{"formula": "F6FeSn2", "sg": "P1", "xc": "r2SCAN+U", "density ρ [g cm⁻³]": 4.63, "E_hull (compound itself excluded from the hull) [meV/atom]": 42}
{"formula": "INaO4", "sg": "Pbcn", "xc": "r2SCAN", "density ρ [g cm⁻³]": 4.65, "E_hull (compound itself excluded from the hull) [meV/atom]": 128, "cohesive energy [eV atom⁻¹]": 2.96, "experiment": "INaO4 (I41/a): density = 4.17 g/cm³"}
{"formula": "BaI4STl4", "sg": "I4/mmm", "xc": "r2SCAN", "density ρ [g cm⁻³]": 6.04, "E_hull (compound itself excluded from the hull) [meV/atom]": 48, "cohesive energy [eV atom⁻¹]": 2.88}
{"formula": "Cl3ScY", "sg": "C2/m", "xc": "r2SCAN+rVV10", "density ρ [g cm⁻³]": 3.39, "E_hull (compound itself excluded from the hull) [meV/atom]": 27, "cohesive energy [eV atom⁻¹]": 4.63}
{"formula": "Cs2VF4", "sg": "I4/mmm", "xc": "PBEsol", "density ρ [g cm⁻³]": 5.01}
{"formula": "CrH4Sc", "sg": "P4/mmm", "xc": "r2SCAN", "density ρ [g cm⁻³]": 3.59, "cohesive energy [eV atom⁻¹]": 3.17, "density of states at the Fermi energy [per eV per atom]": 0.169}
{"formula": "Cu3I6In", "sg": "P-31m", "xc": "r2SCAN+rVV10", "density ρ [g cm⁻³]": 5.55, "E_hull (compound itself excluded from the hull) [meV/atom]": 45, "cohesive energy [eV atom⁻¹]": 2.69}
{"formula": "O2SSc2", "sg": "P63/mmc", "xc": "r2SCAN+rVV10", "density ρ [g cm⁻³]": 3.81, "E_hull (compound itself excluded from the hull) [meV/atom]": -46, "cohesive energy [eV atom⁻¹]": 6.83}
{"formula": "AlCu4Ti", "sg": "F-43m", "xc": "r2SCAN", "density ρ [g cm⁻³]": 7.02, "E_hull (compound itself excluded from the hull) [meV/atom]": 93, "cohesive energy [eV atom⁻¹]": 4.11, "density of states at the Fermi energy [per eV per atom]": 0.72}
{"formula": "Ca2FeSbO6", "sg": "R3", "xc": "r2SCAN+U", "density ρ [g cm⁻³]": 4.98, "E_hull (compound itself excluded from the hull) [meV/atom]": 23}
{"formula": "ClHOPb", "sg": "P63mc", "xc": "r2SCAN+rVV10", "density ρ [g cm⁻³]": 5.85, "E_hull (compound itself excluded from the hull) [meV/atom]": 48, "cohesive energy [eV atom⁻¹]": 3.68, "experiment": "ClHOPb (laurionite, Pnma): density = 6.24 g/cm³"}
{"formula": "EuO5SiZr", "sg": "C2/c", "xc": "r2SCAN+rVV10", "density ρ [g cm⁻³]": 5.51, "E_hull (compound itself excluded from the hull) [meV/atom]": 5, "cohesive energy [eV atom⁻¹]": 6.88}
{"formula": "Mo2O7Sr", "sg": "P2/c", "xc": "r2SCAN", "density ρ [g cm⁻³]": 3.37, "cohesive energy [eV atom⁻¹]": 5.73}
{"formula": "brownmillerite-type GaMnO5Sr2", "xc": "r2SCAN+U", "density ρ [g cm⁻³]": 5.25, "E_hull (compound itself excluded from the hull) [meV/atom]": -6}
{"formula": "SrGe2", "sg": "Pnma", "xc": "r2SCAN+rVV10", "density ρ [g cm⁻³]": 4.85, "E_hull (compound itself excluded from the hull) [meV/atom]": 25, "cohesive energy [eV atom⁻¹]": 3.92}
{"formula": "KNa4Au", "sg": "I4/mcm", "xc": "r2SCAN", "density ρ [g cm⁻³]": 2.31, "E_hull (compound itself excluded from the hull) [meV/atom]": 32, "cohesive energy [eV atom⁻¹]": 1.54, "density of states at the Fermi energy [per eV per atom]": 0.39}
{"formula": "F6PbPdRb2", "sg": "Fm-3m", "xc": "r2SCAN", "density ρ [g cm⁻³]": 5.28, "cohesive energy [eV atom⁻¹]": 3.75}
{"formula": "CPbTi2 MAX phase", "xc": "r2SCAN", "density ρ [g cm⁻³]": 8.39, "E_hull (compound itself excluded from the hull) [meV/atom]": -44, "cohesive energy [eV atom⁻¹]": 5.63, "density of states at the Fermi energy [per eV per atom]": 0.51, "experiment": "density = 8.55 g/cm³ (theoretical density from lattice parameters)"}
{"formula": "Co3O6Ti", "sg": "R3", "xc": "r2SCAN+U", "density ρ [g cm⁻³]": 5.39, "E_hull (compound itself excluded from the hull) [meV/atom]": 144}
{"formula": "Ca2Fe2O5", "sg": "P21/m", "xc": "r2SCAN+U", "density ρ [g cm⁻³]": 4.10, "E_hull (compound itself excluded from the hull) [meV/atom]": 84, "experiment": "Ca2Fe2O5 (Pnma): density = 3.98 g/cm³"}
{"formula": "BaRhO3", "sg": "Cmcm", "xc": "r2SCAN", "density ρ [g cm⁻³]": 7.18, "E_hull (compound itself excluded from the hull) [meV/atom]": 117, "cohesive energy [eV atom⁻¹]": 4.95, "density of states at the Fermi energy [per eV per atom]": 0.22}
{"formula": "AuCl", "sg": "Ibam", "xc": "r2SCAN+rVV10", "density ρ [g cm⁻³]": 7.92, "E_hull (compound itself excluded from the hull) [meV/atom]": 52, "cohesive energy [eV atom⁻¹]": 2.83, "experiment": "AuCl (I41/amd): density = 7.8 g/cm³ (293 K, pycnometry), cohesive energy = 129.2 kcal/mol (298 K)"}
{"formula": "HfMgN2", "sg": "I41/amd", "xc": "r2SCAN", "density ρ [g cm⁻³]": 8.59, "cohesive energy [eV atom⁻¹]": 6.09}
{"formula": "KO2V", "sg": "I-42d", "xc": "r2SCAN", "density ρ [g cm⁻³]": 3.27, "E_hull (compound itself excluded from the hull) [meV/atom]": 98, "cohesive energy [eV atom⁻¹]": 5.04, "density of states at the Fermi energy [per eV per atom]": 0.02}